First-principles data

| compound | space group | system | theory | result |
|---|---|---|---|---|
| RhPdO2 delafossite | - | -2.4% uniaxial strain along [0001], other dimensions held | DFT-PBEsol | electronic DOS in a window of about ±0.2 eV centered on the Fermi energy 0.151 states/eV per atom; mean Fermi velocity ⟨v_F⟩ 5.789 10⁵ m/s; E(ε) − E(0) 10.59 meV/atom; uniaxial stress (tension positive) -11.82 GPa |
| Ir7Sn | Fm-3m, No. 225 | +2.4% uniaxial strain along [110] | DFT-PBEsol | electronic DOS in a window of about ±0.2 eV centered on the Fermi energy 0.827 states/eV per atom; E(ε) − E(0) 11.30 meV/atom; uniaxial stress (tension positive) 10.06 GPa |
| SrAuSn2 | Cmcm | +2% uniaxial strain along [100] | vdW-DF3-opt1 | electronic DOS in a window of about ±0.2 eV centered on the Fermi energy 0.356 states/eV per atom |
| AgAu4SbSn2 | Pmm2, No. 25 | - | DFT-PBEsol | electronic DOS in a window of about ±0.2 eV centered on the Fermi energy 0.330 states/eV per atom |
| TiMoPtSi3 | Amm2, No. 38 | +1.2% uniaxial strain along [001] | DFT-PBEsol | electronic DOS in a window of about ±0.2 eV centered on the Fermi energy 0.590 states/eV per atom; E(ε) − E(0) 0.604 meV/atom; uniaxial stress (tension positive) 1.031 GPa |
| VGe2 | P6222, No. 180 | - | GAM | electronic DOS in a window of about ±0.2 eV centered on the Fermi energy 0.671 states/eV per atom |
| Ta3Ru4Cu | Pmmm, No. 47 | - | mBEEF | electronic DOS in a window of about ±0.2 eV centered on the Fermi energy 0.308 states/eV per atom |
| Ga2B2NAs3 | Amm2, No. 38 | - | hybrid DFT (HSE06) | electronic DOS in a window of about ±0.2 eV centered on the Fermi energy 0.059 states/eV per atom |